First-principles data

Within transition-state theory on HSE06-D3(BJ)//r2SCAN+rVV10, the reaction [C2H3O2]* + Ru(C6H6)(chd) → [C2H3O2]Ru(C6H6)* + chd (Ru(C6H6)(chd) = (benzene)(1,3-cyclohexadiene)ruthenium) at a full inhibitor layer of acetic acid (bound by AcOH + OH* → C2H3O2* + H2O; 0.7 per nm²) on methylated amorphous SiO2 with 2.8 Si-CH3/nm² and 1.4 OH/nm² (model of SiOCH) (A = 1.45 nm², P = 10 Pa) (remark: not checked against measurements; from a constrained structure, not a true saddle; one patch of a glass that a learned potential made; the products lie above the transition state; the slab may have a lower form; with estimated vibrations) is found to have a log10 of the rate constant of the reaction from the adsorbed state in s⁻¹ (250 °C) of -20.0.

Within r2SCAN ΔSCF, a-InGaZnO4 (low density, 5.24 g/cc) (non-defective) (remark: such values missed their lab check; a learned potential made the glass) is found to have a change in the mean binding-energy difference O 1s less Ga 2p (relative to crystalline β-Ga2O3, mean over 8 quenched samples) of -0.23 eV, a change in the mean binding-energy difference O 1s less Ga 2p (relative to crystalline β-Ga2O3, lowest of 8 quenched samples) of -0.27 eV, a change in the mean binding-energy difference O 1s less Ga 2p (relative to crystalline β-Ga2O3, highest of 8 quenched samples) of -0.14 eV, a scatter (1σ) of the change in the mean binding-energy difference O 1s less Ga 2p (over 8 quenched samples) of 0.05 eV, a change in the mean binding-energy difference O 1s less In 3d (relative to crystalline In2O3, mean over 8 quenched samples) of 0.16 eV and a change in the mean binding-energy difference O 1s less In 3d (relative to crystalline In2O3, lowest of 8 quenched samples) of 0.03 eV.

Within r²SCAN, interstitial F next to interstitial H in bixbyite In2O3 in Ia-3 (charge 0, C1 symmetry, local vibrational mode: the 3rd highest of 6, a bend or wag of H across its bond to O) is found to have a share of the mode's kinetic energy (on the defect's H) of 0.94, a share of the mode's kinetic energy (on an O 0.98 Å from the defect's H) of 0.04 and an angle of the motion from a ⟨110⟩ direction (for the defect's H) of 15 degrees.

The reaction [CH3O3S]* + MoO2Cl2 → Cl* + [CH3O3S]MoO2Cl at a full inhibitor layer of methanesulfonic acid (bound by MeSO3H + NH2* → CH3SO3* + NH3; 3.4 per nm²) on amorphous Si3N4 with 4.3 NH2 and 4.3 NH per nm² (1.16 nm² cell, gas at 10 Pa) was studied in transition-state theory on HSE06-D3(BJ)//r2SCAN+rVV10 (remark: not checked against measurements; from a constrained structure, not a true saddle; its edge-sharing tetrahedra may be unusually reactive; one patch of a glass that a learned potential made; the slab has a lower form; with estimated vibrations), where its log10 of the net rate per site in s⁻¹, ignoring competing reactions (250 °C) equals -15.9, its log10 of the net rate per site in s⁻¹, ignoring competing reactions (400 °C) equals -12.5 and its log10 of the net rate per site in s⁻¹, ignoring competing reactions (550 °C) equals -10.3.

Within r2SCAN+rVV10+SOC, substitutional carbon on the nitrogen sublattice of an unsupported β-ZrNCl monolayer (remark: such values missed their lab check) is found to have a transition level above valence band (+2/+1) of 0.25 eV, a transition level below conduction band (+2/+1) of 1.94 eV, a transition level relative to the vacuum level (+2/+1) of -6.70 eV, a transition level above valence band (+1/-1) of 0.93 eV, a transition level below conduction band (+1/-1) of 1.26 eV and a transition level relative to the vacuum level (+1/-1) of -6.01 eV.

Within r²SCAN, a regular Si-N bond near the interface of Si3N4 on Si(001) (0.5 Å into the Si from interface 1, total charge 0, reaction: Si-N + H2 → Si-H + H-N) (remark: one path at one site in one model; not checked against measurements) is found to have an energy of the initial state relative to the neutral site alone and H2 in the gas of 0.19 eV, an energy of the transition state relative to the neutral site alone and H2 in the gas of 1.67 eV and an energy of the final state relative to the neutral site alone and H2 in the gas of 0.16 eV.

Within ωB97M-V without VV10//ωB97X-D3(BJ), gaseous ZnCl(OH) (name: chloro(hydroxo)zinc) is found to have a dipole moment of 1.60 D.

the reaction Ir(MeCp)(cod)* → Ir(MeCp)* + cod* on Ir(111) (cod: 1,5-cyclooctadiene) was studied in rev-vdW-DF2 (remark: this method missed its lab check; DFT didn't follow the whole path), where its activation barrier from the adsorbed reactant equals 1.68 eV and its energy of the transition state relative to the gas-phase reactant equals 0.39 eV.

Within PBEsol, the Sn–vacancy pair moving on the Ti sublattice in hcp titanium (path: the lowest for long-range travel within one plane) (remark: a rival form or path lies close; this method missed its lab check) is found to have a migration barrier at a hydrostatic volume change of -1.5% of 0.489 eV, a migration barrier at a hydrostatic volume change of +1.5% of 0.531 eV, a migration barrier at -2% biaxial strain in the (001) plane of 0.460 eV, a migration barrier at +2% biaxial strain in the (001) plane of 0.506 eV, a migration barrier at -1% strain under uniaxial stress along [100] in the most favourable orientation of 0.447 eV and a migration barrier at +1% strain under uniaxial stress along [100] in the most favourable orientation of 0.481 eV.

Within HSE06, a V(C) center in 4H-silicon carbide (quasi-cubic (k) C site, total magnetic moment 1 μB for q = +1 and 0 μB for q = 0, metastable configuration for q = 0) (remark: from an extrapolated curve; such barriers missed their lab check, and real ones can be far lower) is found to have a classical capture barrier from the configuration-coordinate curves (electron capture at charge +1) of 0.29 eV.

Within harmonic transition-state theory on optB88-vdW//rev-vdW-DF2, the loss of one H atom from adsorbed CH3CH(CH3)NCH2 to the Al/Ni-terminated NiAl(110) surface, leaving CH3CH(CH3)NCH* and H* (remark: the same calculation in rev-vdW-DF2 missed its lab check on barriers) is found to have a log10 of the forward rate constant in s⁻¹ (200 °C) of 8.6, a log10 of the forward rate constant in s⁻¹ (300 °C) of 9.4, a log10 of the forward rate constant in s⁻¹ (400 °C) of 9.9, a log10 of the backward rate constant in s⁻¹ (300 °C, per site at unit coverages) of 7.8 and a log10 of the reaction probability per collision from the gas (300 °C) of 0.0.

interstitially dissolved oxygen at the asymmetric 70° boundary between (10 -6 -4 1) and (8 -6 -2 -9) facing planes in hcp ruthenium (137 sites prescreened with a machine-learned potential, this one at rank 85 from the most stable, 0.99 solute atoms per square nanometre) was studied in r2SCAN + Landauer transport (remark: this method missed its lab check on pure metals' clean boundaries), where its specific resistance added to the clean boundary's equals 0.040 fΩ m², its specific resistance equals 0.800 fΩ m², its mean electron reflection probability (incident from the (10 -6 -4 1) grain) equals 53.0 %, its mean electron reflection probability (incident from the (8 -6 -2 -9) grain) equals 58.6 % and its Landauer conductance per area equals 0.6976 ×10¹⁵ S/m².

Within CCSD(T)//PBE0-D3(BJ), the gas-phase reaction BH2(NiPr2) → BH + HNiPr2 (remark: not checked against measurements) is found to have a reaction enthalpy at 298 K of 483.0 kJ/mol.

Within r²SCAN, GaAs (F-43m) at 6.25% S occupancy of the As site (1.4×10²¹ S atoms per cm³) (periodically repeated neutral dopants, lattice constants fixed at the undoped r2SCAN values, no SOC) (remark: the same calculation in HSE06 missed its lab check; the Fermi level is uncertain; the sampled k-points may miss some valleys) is found to have a Fermi level above the valence band edge of 1.788 eV and a rise of the absorption edge of 0.947 eV.

Within optB88-vdW//rev-vdW-DF2, AlCp adsorbed on Al/Sc-terminated Al3Sc(111) (remark: the same calculation in rev-vdW-DF2 missed its lab check on binding energies) is found to have a harmonic free energy of adsorption at 10 Pa (200 °C) of -0.47 eV, a harmonic free energy of adsorption at 10 Pa (300 °C) of -0.23 eV and a harmonic free energy of adsorption at 10 Pa (400 °C) of 0.00 eV.

Within r²SCAN, P_Al at the Al3Sc(111)//Ru(0001) CSL interface (Γ = 1/0.87 atoms/nm², 3:13 interface supercell, twisted by 16.1°, Ru lattice strained 2.7% and 2.7%) (remark: this method missed its lab check; an idealized interface, with no sites tried inside the Ru; the conductor would break within itself first) is found to have a Rice-Wang change in the work of separation per solute atom (negative if embrittling) (solute on the Al3Sc fracture surface) of -0.37 eV and a change in the work of separation per area (solute on the Al3Sc fracture surface) of -0.07 J/m².